Simulation summary

At the rev-vdW-DF2 level, the band of the Si-H stretch of SiH3 bonded to Si (the lower in wavenumber of 2 such; one mode per cell) at the reacting site after the step SiH4(g) → SiH3* + H* (at an atom of a step's edge and the lower terrace's nearest (bare Si and bare C); with very narrow terraces) on otherwise H-covered 4H-SiC(000-1) with bilayer steps (A$_{cell}$ = 2.6 nm²) (remark: not checked against measurements; the product may have lower forms) shows an IR band intensity per simulation cell (electric field along the surface normal) of 49 km/mol.
At the DD-PBE0 level, oxygen vacancy (V_O) in amorphous indium gallium zinc oxide with In:Ga:Zn = 3:1:2 (E$_F$ at the CBM, referenced to ½O$_2$) (remark: a learned potential made the glass; not checked against measurements; some of its traps are shallow in r2SCAN, and may ionise in a larger cell) shows a standard deviation of the defect formation energy across sites (q = 0) of 0.39 eV.
According to r2SCAN+rVV10, the reaction SiH3CH3(g) → SiH3* + CH3* (dissociative adsorption; SiH3 goes to the Ge atom and CH3 to the Si atom) at neighbouring atoms of two dimers in one row (bare Si and bare Ge) on 2×1-reconstructed Si(001), otherwise H-terminated (lateral cell area of 2.36 nm²) (remark: this method missed its lab check on barriers) has a barrier height referenced to the adsorbed state of 1.11 eV, a transition-state energy relative to the separated reactants of 0.61 eV and a reverse barrier of 2.93 eV.
At the ωB97M-V//ωB97X-D3(BJ) level, the gas-phase dissociation Ga(allyl)2⁺ → Ga(allyl) + allyl⁺ (remark: not checked against measurements) shows an E$_{diss}$ at 0 K of 2.66 eV.